Computed values

Task: estimate the DFT (r2SCAN) result for a Ni_{i} center in palladium boride Pd6B (C2/c, no. 15).
Answer: interstitial nickel binding energy -2.30 eV, partial atomic volume of a single added Ni atom 19.0 Å^3 and change in total cell magnetisation on addition of one nickel atom 2 μB

Q: What does DFT-LDA give for a Ni_{i} center in niobium aluminum carbide Nb3AlC2 (P6_3/mmc, no. 194)?
A: The interstitial nickel binding energy is 0.14 eV, the partial atomic volume of a single added Ni atom is 6.0 Å^3 and the change in total cell magnetisation on addition of one nickel atom is 0.00 μB.

Q: What does DFT (r2SCAN) give for a Ni_{i} center in intermetallic FeAl6 (Cmcm, no. 63)?
A: The interstitial nickel binding energy is 0.24 eV, the partial atomic volume of a single added Ni atom is 10.9 Å^3 and the change in total cell magnetisation on addition of one nickel atom is 0.00 μB.

Q: What does DFT (r2SCAN) give for a Ni_{i} center in titanium gallium carbide Ti3GaC2 (P6_3/mmc, no. 194)?
A: The interstitial nickel binding energy is -0.34 eV, the partial atomic volume of a single added Ni atom is 6.9 Å^3 and the change in total cell magnetisation on addition of one nickel atom is 0.00 μB.

Task: estimate the r²SCAN+rVV10 result for a Ni_{i} center in scandium bismuth telluride Sc4Bi3Te (Cmmm, no. 65).
Answer: interstitial nickel binding energy 0.08 eV, partial atomic volume of a single added Ni atom 9.0 Å^3 and change in total cell magnetisation on addition of one nickel atom 0.00 μB

Task: estimate the DFT (r2SCAN) result for a Ni_{i} center in hafnium niobium carbide Hf2NbC2 (C2/c, no. 15).
Answer: interstitial nickel binding energy -1.49 eV, partial atomic volume of a single added Ni atom 10.3 Å^3 and change in total cell magnetisation on addition of one nickel atom 0.00 μB

Task: estimate the DFT (r2SCAN) result for a Ni_{i} center in Hf4CN (I4_1md, no. 109).
Answer: interstitial nickel binding energy -1.61 eV, partial atomic volume of a single added Ni atom 9.0 Å^3 and change in total cell magnetisation on addition of one nickel atom 0.00 μB

Task: estimate the DFT (r2SCAN) result for a Ni_{i} center in chromium nitride CrN2 (P6_3/mmc, no. 194).
Answer: interstitial nickel binding energy -6.48 eV, partial atomic volume of a single added Ni atom 12.8 Å^3 and change in total cell magnetisation on addition of one nickel atom 0.00 μB

Q: What does DFT (r2SCAN) give for a Ni_{i} center in scandium tantalum nitride ScTaN2 (P6_3/mmc, no. 194)?
A: The interstitial nickel binding energy is -7.05 eV, the partial atomic volume of a single added Ni atom is 13.6 Å^3 and the change in total cell magnetisation on addition of one nickel atom is 0.00 μB.

Q: What does DFT (r2SCAN) give for interstitial Ni in HfZr5N5 (C2/m)?
A: The interstitial nickel binding energy is -1.17 eV, the partial atomic volume of a single added Ni atom is 9.8 Å^3 and the change in total cell magnetisation on addition of one nickel atom is 0.00 μB.

Q: What does DFT (r2SCAN) give for a Ni_{i} center in CuGe12Si16P3 (P1, no. 1) (remark: with the framework broken)?
A: The interstitial nickel binding energy is -0.21 eV.

Task: estimate the DFT (r2SCAN) result for a Ni_{i} center in hafnium nitride Hf4N5 (I4/m, no. 87).
Answer: interstitial nickel binding energy -0.84 eV, partial atomic volume of a single added Ni atom 2.6 Å^3 and change in total cell magnetisation on addition of one nickel atom 0.00 μB

Q: What does DFT (r2SCAN) give for a Ni_{i} center in cobalt boride CoB (Pnma, no. 62) (remark: with one B atom pushed out of its site, with the framework broken)?
A: The interstitial nickel binding energy is -4.97 eV.

Q: What does DFT (r2SCAN) give for a Ni_{i} center in Zr2AlC MAX phase?
A: The interstitial nickel binding energy is 1.02 eV, the partial atomic volume of a single added Ni atom is 1.9 Å^3 and the change in total cell magnetisation on addition of one nickel atom is 0.00 μB.

Task: estimate the r²SCAN+rVV10 result for a Ni_{i} center in intermetallic SrZnBi2 (I4/mmm, no. 139).
Answer: interstitial nickel binding energy -0.33 eV, partial atomic volume of a single added Ni atom 3.9 Å^3 and change in total cell magnetisation on addition of one nickel atom 0.59 μB

Q: What does DFT (r2SCAN) give for a Ni_{i} center in tantalum niobium carbide TaNb4C4 (I4/m, no. 87)?
A: The interstitial nickel binding energy is -1.53 eV, the partial atomic volume of a single added Ni atom is 10.5 Å^3 and the change in total cell magnetisation on addition of one nickel atom is 0.00 μB.